DFT results

scalar-relativistic PBE0 run on isolated neutral F–Kr atom pair, b = 0 trajectory on the lowest electronic state found, as a function of relative translational energy (remark: not checked against measurements) finished: distance of closest approach (at 1000 eV) = 0.4352 Å, distance of closest approach (at 3000 eV) = 0.284 Å
scalar-relativistic ωB97M-V run on isolated neutral Li–Cr atom pair, b = 0 trajectory on the lowest electronic state found, as a function of relative translational energy (remark: not checked against measurements) finished: distance of closest approach (at 1000 eV) = 0.2572 Å, distance of closest approach (at 3000 eV) = 0.1443 Å
scalar-relativistic PBE0 run on an isolated pair of neutral Sr and Sn atoms, lowest electronic state found, head-on collision, by centre-of-mass energy (remark: not checked against measurements) finished: distance of closest approach (at 1000 eV) = 0.692 Å, distance of closest approach (at 3000 eV) = 0.4861 Å
scalar-relativistic PBE0 run on isolated neutral Ru–Sn atom pair, b = 0 trajectory on the lowest electronic state found, as a function of relative translational energy (remark: not checked against measurements) finished: distance of closest approach (at 1000 eV) = 0.705 Å, distance of closest approach (at 3000 eV) = 0.508 Å